half-Heusler HfPtGe by TASK → directionally averaged hole effective mass (harmonic mean) 0.283 m_e